Computed values

Crystal	Symmetry	Case	Theory	Result	expt.
Sc₂YN₃	I4/mmm, #139	-	DFT (LDA)	D(E) averaged from about 0.2 eV below to about 0.2 eV above E_F 0.031 states/eV per atom	-
Au	-	-	RPBE	D(E) averaged from about 0.2 eV below to about 0.2 eV above E_F 0.280 states/eV per atom; mean Fermi velocity ⟨v_F⟩ 13.54 10⁵ m/s	-
LaCo₂B₂	I4/mmm, #139	+2% uniaxial strain along [001]	DFT-PBEsol	D(E) averaged from about 0.2 eV below to about 0.2 eV above E_F 0.441 states/eV per atom; unscreened plasma energy averaged over polarisation directions 3.887 eV; in-plane Drude plasma frequency 3.625 eV; intraband plasma frequency ω_p (E ∥ c) 4.365 eV; ρ_0λ averaged over transport directions 13.62 10⁻¹⁶ Ω m²; in-plane ρ_0 × λ (⊥ c) 15.30 10⁻¹⁶ Ω m²	-
AgCu2Al	P-6m2	on the lattice of AgCu2Sn	r2SCAN+D3(BJ)-ATM	D(E) averaged from about 0.2 eV below to about 0.2 eV above E_F 0.343 states/eV per atom	-
L12 ZrIr₃	Pm3̄m, #221	-	PW91	D(E) averaged from about 0.2 eV below to about 0.2 eV above E_F 0.717 states/eV per atom; mean Fermi velocity ⟨v_F⟩ 5.018 10⁵ m/s	-
alpha-Zr	-	-	DFT-PBE	D(E) averaged from about 0.2 eV below to about 0.2 eV above E_F 1.026 states/eV per atom; mean Fermi velocity ⟨v_F⟩ 3.265 10⁵ m/s	-
LiPd₂Pb	Fm3̄m, #225	-	DFT-PBEsol	D(E) averaged from about 0.2 eV below to about 0.2 eV above E_F 0.424 states/eV per atom; mean Fermi velocity ⟨v_F⟩ 7.929 10⁵ m/s; stiffness matrix element C11 104.8 GPa; stiffness matrix element C12 111.7 GPa; stiffness matrix element C44 44.55 GPa	-
AgCuSn₂	P3̄m1, #164	-	revPBE	D(E) averaged from about 0.2 eV below to about 0.2 eV above E_F 0.370 states/eV per atom; mean Fermi velocity ⟨v_F⟩ 10.17 10⁵ m/s; polycrystalline shear modulus in the Voigt-Reuss-Hill approximation 21.40 GPa; polycrystalline Young's modulus (Hill) 57.24 GPa; stiffness matrix element C11 82.08 GPa; stiffness matrix element C12 52.03 GPa	-
BP	Fm-3m	-	PBE+D3	D(E) averaged from about 0.2 eV below to about 0.2 eV above E_F 0.380 states/eV per atom; mean Fermi velocity ⟨v_F⟩ 10.95 10⁵ m/s; energy relative to zinc blende 1044 meV per atom	-
Ti3Ru2Al	P4/mmm	-	DFT-r2SCAN	D(E) averaged from about 0.2 eV below to about 0.2 eV above E_F 0.604 states/eV per atom; unscreened plasma energy averaged over polarisation directions 2.927 eV; in-plane Drude plasma frequency 2.811 eV; intraband plasma frequency ω_p (E ∥ c) 3.146 eV; ρ_0λ averaged over transport directions 16.71 10⁻¹⁶ Ω m²; in-plane ρ_0 × λ (⊥ c) 16.85 10⁻¹⁶ Ω m²	-
NbWSi₄	P4/mmm, #123	on the lattice of VWSi4	DFT-PBEsol	D(E) averaged from about 0.2 eV below to about 0.2 eV above E_F 0.221 states/eV per atom; unscreened plasma energy averaged over polarisation directions 3.917 eV; in-plane Drude plasma frequency 4.427 eV; ρ_0λ averaged over transport directions 20.78 10⁻¹⁶ Ω m²; in-plane ρ_0 × λ (⊥ c) 16.48 10⁻¹⁶ Ω m²; ρ_0 × λ (∥ c) 43.46 10⁻¹⁶ Ω m²	-
L12 Pt3Sn	Pm-3m	+2% biaxial strain in the (001) plane	DFT (LDA)	D(E) averaged from about 0.2 eV below to about 0.2 eV above E_F 0.276 states/eV per atom; mean Fermi velocity ⟨v_F⟩ 3.357 10⁵ m/s	-
gamma-TiAl	P4/mmm	-	DFT-PBEsol	D(E) averaged from about 0.2 eV below to about 0.2 eV above E_F 0.917 states/eV per atom; mean Fermi velocity ⟨v_F⟩ 3.656 10⁵ m/s; polycrystalline shear modulus in the Voigt-Reuss-Hill approximation 71.06 GPa; polycrystalline Young's modulus (Hill) 178.2 GPa; stiffness matrix element C11 204.7 GPa; stiffness matrix element C12 67.16 GPa	TiAl (L1_0, P4/mmm): Young's modulus = 173 GPa (298 K); TiAl (γ, P4/mmm): shear modulus = 70.1 GPa
B2 RuGa	Pm3̄m, #221	-	AM05	D(E) averaged from about 0.2 eV below to about 0.2 eV above E_F 0.884 states/eV per atom; mean Fermi velocity ⟨v_F⟩ 4.836 10⁵ m/s	-
HfZrCN	P4/mmm, #123	-	PBE+SOC	D(E) averaged from about 0.2 eV below to about 0.2 eV above E_F 0.234 states/eV per atom; mean Fermi velocity ⟨v_F⟩ 8.471 10⁵ m/s	-
TaMo₂	P3̄m1, #164	-	DFT-PBE	D(E) averaged from about 0.2 eV below to about 0.2 eV above E_F 0.517 states/eV per atom; mean Fermi velocity ⟨v_F⟩ 7.089 10⁵ m/s	-
epsilon-HfH₂	I4/mmm, #139	-	DFT-PBEsol	D(E) averaged from about 0.2 eV below to about 0.2 eV above E_F 0.168 states/eV per atom; mean Fermi velocity ⟨v_F⟩ 5.022 10⁵ m/s; unscreened plasma energy averaged over polarisation directions 4.049 eV; in-plane Drude plasma frequency 4.024 eV; intraband plasma frequency ω_p (E ∥ c) 4.100 eV; ρ_0λ averaged over transport directions 18.67 10⁻¹⁶ Ω m²	-
AlB2-type TiB2	P6/mmm	-1.5% biaxial strain in the (0001) plane	WC	D(E) averaged from about 0.2 eV below to about 0.2 eV above E_F 0.125 states/eV per atom; total energy per atom referenced to zero strain 8.389 meV per atom; average in-plane stress (σ_xx + σ_yy)/2 (tensile > 0) -11.00 GPa	-
ZrTa3C4	Pmmm	-	MS2	D(E) averaged from about 0.2 eV below to about 0.2 eV above E_F 0.313 states/eV per atom	-
gamma-MoC	P6̄m2, #187	at 10 GPa	DFT-r2SCAN	D(E) averaged from about 0.2 eV below to about 0.2 eV above E_F 0.181 states/eV per atom; mean Fermi velocity ⟨v_F⟩ 6.079 10⁵ m/s	-
Ru2P	Fm-3m	-	DFT-PBE	D(E) averaged from about 0.2 eV below to about 0.2 eV above E_F 1.276 states/eV per atom; mean Fermi velocity ⟨v_F⟩ 4.818 10⁵ m/s; polycrystalline shear modulus in the Voigt-Reuss-Hill approximation 52.37 GPa; polycrystalline Young's modulus (Hill) 146.8 GPa; stiffness matrix element C11 419.2 GPa; stiffness matrix element C12 162.7 GPa	-
Ti₄V₂CN	P3̄m1, #164	on the lattice of Ti4Al2CN	DFT (LDA)	D(E) averaged from about 0.2 eV below to about 0.2 eV above E_F 1.241 states/eV per atom	-
A15 V₃Ir	-	-	DFT (LDA)	D(E) averaged from about 0.2 eV below to about 0.2 eV above E_F 0.724 states/eV per atom	-
Ti₂RuAl	P4/mmm, #123	-	PBE+SOC	D(E) averaged from about 0.2 eV below to about 0.2 eV above E_F 0.964 states/eV per atom; mean Fermi velocity ⟨v_F⟩ 2.228 10⁵ m/s	-